DFT results

compound	symmetry	theory	remark	ΔE_mix vs. P41212 SiO2 and P41212 GeO2 [meV atom⁻¹]
orthorhombic SiGeO4	C222_1	DFT (r2SCAN)	doubtful: it includes the strain energy of another functional's geometry	13.24
SiGe3O8	C2	DFT-PBE	-	7.832
monoclinic Si3GeO8	C2	MACE-MPA-0 (machine-learned potential)	-	3.986